Q: What does PBEsol on r2SCAN geometries give for La on Ta's site in amorphous Ta75Si25 (mean over sites) (remark: not checked against measurements; a learned potential made the glass)?
A: The substitution energy with bulk La and bulk Ta as reference states is 2.72 eV.

Q: What does HSE06 on r2SCAN geometries give for an O atom (bonded to 1 In and 2 Ga; 3.58 Å from the defect) at an O vacancy (charge +2; the missing O was bonded to 3 In; nearest metals In at 2.2 Å, In at 2.4 Å, In at 2.7 Å, Ga at 2.8 Å and Zn at 3.3 Å) in amorphous oxide with a metal composition of In:Ga:Zn = 2:3:1 (remark: such values missed their lab check; a learned potential made the glass)?
A: The ¹⁷O quadrupolar coupling constant C_Q is 4.28 MHz.

Q: What does PBEsol on rescaled r2SCAN geometries give for a pair of substitutional cobalt (replacing aluminum) and interstitial oxygen atoms in Al (Fm$\bar{3}$m, cubic) (108-site supercell, 2.10 Å apart, sharing no host neighbours, O beside 3 Al) (remark: not checked against measurements; too high if the lone guest has a lower state with a moment)?
A: The binding energy E$_b$ (positive values indicate an attractive interaction) is -0.385 eV.

Task: estimate the LAK on r2SCAN geometries result for an O atom (bonded to 3 In; 3.71 Å from the defect) at interstitial H (charge -1; as H on metal; nearest metals In at 1.8 Å, Ga at 2.1 Å, In at 2.7 Å, In at 2.9 Å and In at 3.3 Å) in amorphous InGaO_x (In/Ga = 3/1) (remark: such values missed their lab check; a learned potential made the glass; usually not the lowest form at this charge).
Answer: ¹⁷O quadrupolar coupling constant C_Q 4.12 MHz

Q: What does HSE06 give for the phosphorus–arsenic complex ($\mathrm{P_{N}}$–$\mathrm{As_{N}}$) in wurtzite GaN (P6$_3$mc, hexagonal) (in its lowest form at each charge) (remark: not checked against measurements)?
A: The ΔE^f (q = 0, hydrostatic, ΔV/V$_0$ = -1.5%) is 599 meV, the ΔE^f (q = 0, hydrostatic, ΔV/V$_0$ = +1.5%) is -583 meV, the E$_{form}$(ε$_{biax}$ = -2%) − E$_{form}$(ε$_{biax}$ = 0), (001) plane, q = 0 is 1166 meV, the E$_{form}$(ε$_{biax}$ = +2%) − E$_{form}$(ε$_{biax}$ = 0), (001) plane, q = 0 is -1115 meV, the formation energy at -1% strain under [100] uniaxial stress relative to the unstrained crystal, charge state 0, energetically most favourable orientation is 186 meV and the formation energy at +1% strain under [100] uniaxial stress relative to the unstrained crystal, charge state 0, energetically most favourable orientation is -199 meV.

Task: estimate the PBEsol + non-self-consistent spin-orbit coupling on rescaled r2SCAN geometries result for a free-standing 0.42 nm thick (110) film of PtAl2 (Fm-3m) (2 atomic layers, 300 K, current along [1-10]) (remark: not checked against measurements).
Answer: G$_{ball}$/W 4.47 G₀/nm, specific ballistic conductance G$_b$/A 0.832 ×10¹⁵ S/m², area-normalized ballistic conductance relative to bulk 0.971 and conductivity relative to bulk at the same constant relaxation time 0.711

Q: What does r2SCAN + T-matrix and Boltzmann transport give for zinc incorporated on the indium sublattice in bixbyite In$_2$O$_3$ (Ia$\bar{3}$, cubic) (C2-symmetric In site, charge +3, 2 unpaired electrons, no free-carrier scattering, 1e20 defects/cm³) (remark: this method missed its lab check on dopants that give free carriers; leaves out scattering by the defect's spin or reorientation; rough, as an atom is too loosely held to be harmonic; sensitive to a small gap between the defect's levels)?
A: The LTC at 300 K with the defect modelled solely by its mass difference ΔM is 13.2 W m⁻¹ K⁻¹.

Q: What does HSE06 ΔSCF on r2SCAN geometries give for interstitial iron in 4H-SiC (P6$_3$mc, hexagonal) (4H polytype, charge +2, atom: C with 4 Si at 1.92 to 1.95 Å and 1 Fe at 2.18 Å, 2.2 Å from the defect) (remark: such values missed their lab check)?
A: The C 1s XPS chemical shift vs. the equivalent site in the defect-free crystal is 1.51 eV and the C 1s core-level shift with respect to the site-averaged pristine bulk value is 1.53 eV.

Task: estimate the HSE06 on r2SCAN geometries result for an O atom (bonded to 2 In and 2 Zn; 3.17 Å from the defect) at interstitial H (charge +1; as a hydroxyl; nearest metals In at 2.4 Å, Zn at 2.5 Å, Zn at 2.6 Å, In at 2.6 Å and In at 2.6 Å) in amorphous oxide with a metal composition of In:Ga:Zn = 3:1:1 (remark: such values missed their lab check; a learned potential made the glass).
Answer: ¹⁷O quadrupolar coupling constant C_Q 3.34 MHz

Task: estimate the LAK on r2SCAN geometries result for the O atom (of those within 4 Å) whose 1s level changes most at an O vacancy holding one H (charge -1; with two electrons trapped on metals) in InGaZnO$_4$ (amorphous) (remark: such values missed their lab check; a learned potential made the glass; most sites may ionize in a larger cell; some sites aren't minima in HSE06; some sites include a lasting rearrangement of the glass; most sites are probably less stable than at charge +1).
Answer: mean absolute ¹⁷O NQCC (C_Q) for the 9 sites with a first coordination shell of 2 In and 1 Ga 4.07 MHz, mean magnitude of the nuclear quadrupole coupling constant C_Q of ¹⁷O over the 7 sites bonded to 2 In, 1 Ga and 1 Zn 2.72 MHz, mean absolute ¹⁷O NQCC (C_Q) for the 4 sites with a first coordination shell of 2 In and 2 Zn 3.08 MHz, mean magnitude of the nuclear quadrupole coupling constant C_Q of ¹⁷O over the 7 sites bonded to 1 In, 1 Ga and 1 Zn 4.70 MHz, mean magnitude of the nuclear quadrupole coupling constant C_Q of ¹⁷O over the 5 sites bonded to 1 In, 1 Ga and 2 Zn 2.36 MHz and mean absolute ¹⁷O NQCC (C_Q) for the 6 sites with a first coordination shell of 1 In and 3 Zn 2.88 MHz

Task: estimate the r2SCAN+rVV10 result for the band of the symmetric C-H stretch of CH2 bonded to two C (one mode per cell) at the reacting site after the step O-H* + Ru(EtCp)2 → O-Ru(EtCp)* + EtCpH on surface-hydroxylated α-Al$_2$O$_3$(0001) with bridge-bonded OH at an areal density of 15.3 nm⁻² (1.4 nm² cell) (remark: the product may have lower forms).
Answer: mean bond length ⟨r⟩ of the stretching bonds 1.099 angstrom and Cartesian harmonic force constant k coupling the two atoms along their bond 28.0 eV/Å²

Task: estimate the HSE06 ΔSCF on r2SCAN+rVV10 geometries result for an O atom (bonded to H and C; donating an H bond to O) of intact adsorbed HCOOH on chlorinated rutile TiO2(110), with 2.6 terminal Cl and 2.6 bridging Cl per nm² (coverage 0.87 per nm²) (remark: not checked against measurements).
Answer: XPS chemical shift of O 1s vs. O bonded to H and C in the free HCOOH molecule -0.86 eV

Q: What does r2SCAN on HSE06 geometries give for the titanium–scandium complex ($\mathrm{Ti_{Al}}$–$\mathrm{Sc_{Al}}$) in w-AlN (charge 0, spin 1/2, about Cs symmetry, nucleus: Al with 4 N at 1.85 to 1.90 Å, 3.19 Å from the atom with the most spin, mean of 2 alike) (remark: the isotropic part lacks core polarization)?
A: The ²⁷Al isotropic hyperfine coupling constant is 4.86 MHz and the ²⁷Al anisotropic hyperfine constant b (A∥ = a + 2b) is 0.76 MHz.

Q: What does RPBE give for a Sb adatom on Mo(211) (remark: not checked against measurements)?
A: The adatom adsorption energy, E$_{ads}$ = E(slab+atom) − E(slab) − E(atom) is -4.473 eV.

Task: estimate the rev-vdW-DF2 result for Rh(acac)3* + O* → Rh(acac)2* + CH$_3$C(O)$_2$CHC(CH$_3$)O* on Rh(211) (acac: acetylacetonate) (remark: this method puts whole depositions too far uphill).
Answer: ΔE$_r$ (each adsorbed species calculated separately) -1.46 eV

Task: estimate the one-shot HSE06 on r2SCAN+rVV10 orbitals and geometries result for a free-standing (001) slab of polar orthorhombic (Pca21) Hf$_{0.5}$Zr$_{0.5}$O$_2$ with 4 cation layers (polar axis c, Hf and Zr in alternate planes, with 2 H2O taken up on each face per 26 Å² cell) (remark: not checked against measurements; it may have no barrier to the lower form; sensitive to the arrangement of H; only metastable; the k-mesh can miss a band edge).
Answer: EA (bulk band edge, positive polar face) -0.28 eV and electron affinity from the bulk CBM at the negative polar surface 0.29 eV

Q: What does DD-PBE0 on HSE06 geometries give for substitutional copper in α-Ge (at the measured lattice, charge 0, spin 1/2, about Cs symmetry, nucleus: Ge with 4 Ge at 2.44 to 2.45 Å, 3.96 Å from the atom with the most spin, mean of 2 alike) (remark: probably depends on the cell's size; sensitive to the k-mesh; the isotropic part lacks core polarization)?
A: The a$_{iso}$(⁷³Ge) is -2.79 MHz and the b(⁷³Ge) (hyperfine tensor with A∥ = a + 2b) is -0.95 MHz.

Q: What does r²SCAN give for the Ti_Hf substitution in the TiN(001)/amorphous HfO$_2$/TiN(001) sandwich (8.7 Å from the electrode's outer plane at interface 2, in the amorphous HfO2, at a site bonded to 6 O, 8.6×10¹³ per cm²) (remark: one site in one model; not checked against measurements)?
A: The E$_f$ at the electrode's Fermi level vs. hcp Ti and hcp Hf is 0.95 eV.

Task: estimate the DD-PBE0 on HSE06 geometries result for the nickel–tin complex ($\mathrm{Ni_{i}}$–$\mathrm{Sn_{Si}}$) in diamond cubic Si (charge +1, spin 1/2, about Cs symmetry, nucleus: Si with 4 Si at 2.34 to 2.47 Å and 1 Ni at 2.37 Å, 2.37 Å from the atom with the most spin, mean of 2 alike) (remark: sensitive to the k-mesh; the isotropic part lacks core polarization).
Answer: isotropic ²⁹Si hyperfine parameter A$_{iso}$ 4.39 MHz and b(²⁹Si) (A∥ = a + 2b) -2.68 MHz

Task: estimate the PBE0-D3(BJ)//ωB97X-D3(BJ) result for an intermediate of the gas-phase ligand exchange Pt(MeCp)(CH3)3 + Al(C2H5)3 → Pt(C2H5)(MeCp)(CH3)2 + Al(C2H5)2(CH3) (singlet, with both the old and the new bonds) (remark: not checked against measurements).
Answer: 298 K enthalpy referenced to the isolated reactants 28.2 kJ/mol

Task: estimate the transition-state theory on r2SCAN+rVV10 result for the reaction Si-O + H2S → Si-SH + H-O of one molecule with one Si-O bond in fluorosilicate glass (SiOF) with 7% F (modelled as Si36F8O68) (at one 1.62 Å bond picked for a low transition state, with the attacked Si bonded to 1 F and 3 O, and the leaving O to 2 Si at an angle of 122° to the bond) (remark: not checked against measurements; the glass is a bond-switching model; no tunnelling or back reaction).
Answer: common logarithm of the preexponential factor A in s⁻¹ (T = 900 °C, zero-point contribution included) 12.2

Task: estimate the r2SCAN+rVV10 result for a wurtzite Al$_{0.67}$Sc$_{0.33}$N(0001) film sandwiched between Ti-terminated TiN(111) electrodes under short-circuit conditions (8 cation planes thick, ordered alloy with zigzag chains of the rarer cation, rock-salt TiN strained to fit the film, abrupt single-domain model, polarized from bottom to top, with one added H atom in the layer of cation plane 5 from the bottom, one per 55 Å², neutral cell, planes counted from the interface that the polarization points away from) (remark: not checked against measurements; the electrode is strained by up to 5.6%).
Answer: local density of states at the Fermi energy in cation plane 7 0.0049 per eV per cation and local density of states at the Fermi energy in cation plane 8 0.016 per eV per cation

Task: estimate the r²SCAN result for a Ga atom (bonded to 4 O; 3.07 Å from the defect) at an O vacancy (charge 0; the missing O was bonded to 2 Ga and 1 Zn; nearest metals Ga at 1.4 Å, Ga at 1.5 Å, Zn at 2.1 Å, Zn at 3.1 Å and Ga at 3.1 Å) in amorphous GaZnO_x (Ga/Zn = 2/1) (remark: not checked against measurements; a learned potential made the glass; with the core hole its sign may differ).
Answer: initial-state Ga 1s core-level binding energy shift relative to the Ga average in the defect-free film -0.21 eV and Ga 1s BE shift (initial state only, same atom, defective minus pristine) -0.01 eV

Q: What does r2SCAN+rVV10//rev-vdW-DF2 give for the reaction Al(CH3CH(CH2)CH3)3* → Al(CH3CH(CH2)CH3)2* + CH3CH(CH2)CH3* on Al/Sc-terminated Al3Sc(111) precovered with 15.3 Al per nm² (2.03 nm² cell) (remark: the same calculation in rev-vdW-DF2 missed its lab check on clean surfaces' barriers; the surface itself rearranges; an adsorbed state may be short-lived; the layer rearranges into a higher form than its reference, and a lower one may exist; no saddle, as the path falls straight to the products; the top lies below the separated reactants or products)?
A: The maximum energy along the proposed reaction path, relative to the adsorbed reactant is -0.03 eV.

Task: estimate the ωB97M-V//ωB97X-D3(BJ) result for the gas-phase dissociative electron attachment e⁻ + Ti(CH2tBu)Cl3 → TiCl3⁻ + CH2tBu (remark: not checked against measurements).
Answer: thermochemical threshold at 0 K -0.15 eV

Q: What does HSE06 at r2SCAN's lattice give for Y on Hf's site next to interstitial H in HfO2 (Pca21) (charge 0, C1 symmetry, local vibrational mode: the highest of 2, mainly a stretch of O-H)?
A: The wave number within the harmonic approximation is 3662 1/cm.

Task: estimate the r2SCAN+rVV10 result for 2H-MoSe2 (P63/mmc) with Ge on 2.08% of the Se sites (6.7×10²⁰ cm⁻³) (bulk layered crystal, periodic array of neutral dopants, at the undoped r2SCAN+rVV10 lattice) (remark: not checked against measurements).
Answer: average relative lattice constant change expected on relaxing the supercell -0.035 %, strain along the c axis if the cell were allowed to relax -0.682 %, linear strain transverse to c on releasing the cell constraint 0.288 %, (Δa/a)/N$_{dopant}$ -0.53 Å3 and calculated bandgap shift caused solely by the dopants' lattice strain -0.039 eV

Q: What does G0W0@ωB97X-D3(BJ)//ωB97X-D3(BJ) give for gaseous Te(NMe2)2 (name: bis(dimethylamido)tellurium) (remark: not checked against measurements)?
A: The vertical ionization energy from occupied level 14 (counted from the HOMO, degenerate levels as one) is 18.3 eV, the vertical ionization energy from occupied level 15 (counted from the HOMO, degenerate levels as one) is 20.1 eV, the vertical ionization energy from occupied level 16 (counted from the HOMO, degenerate levels as one) is 21.3 eV, the vertical ionization energy from occupied level 17 (counted from the HOMO, degenerate levels as one) is 22.9 eV and the vertical ionization energy from occupied level 18 (counted from the HOMO, degenerate levels as one) is 27.6 eV.

Task: estimate the r2SCAN+rVV10 result for a rearranged form of bare β-Si3N4(0001), after adsorbing 6.0 HF per nm² (1.50 nm² cell) (remark: a rebuilt layer, which a real surface needn't reach; from a provisional projection).
Answer: mean H-N ICOHP for added hydrogen bonded to 1 N -8.68 eV and ICOBI-derived mean bond order of H–N bonds formed by added H having 1 N in the first coordination shell 0.84

Q: What does r2SCAN+rVV10//rev-vdW-DF2 give for formation of cyclo[CCCHCHCHCH]* and O* from cyclo[C(O)CCHCHCHCH]* on the Ir(100) facet (remark: the same calculation in rev-vdW-DF2 missed its lab check)?
A: The forward activation barrier from the adsorbed reactant is 1.52 eV.

Task: estimate the rev-vdW-DF2//r2SCAN+rVV10 result for the ligand transfer F* + TiCl4 → Cl* + TiFCl3, which hands Cl to a top In atom (originally bonded to 6 F; already with 1 Cl in place of as many F) on InF$_3$(01$\bar{1}$2) slab (1.17 nm² cell) (remark: not checked against measurements).
Answer: adsorption energy before reaction (negative if bound) -1.43 eV and energy of reaction between the separated reactants and the separated products -0.24 eV

Q: What does r2SCAN-D4//ωB97X-D3(BJ) give for the gas-phase dissociative electron attachment e⁻ + Y(NHMe)3 → Y(NHMe)2 + NHMe⁻ (remark: not checked against measurements)?
A: The thermochemical threshold at 0 K is 3.31 eV.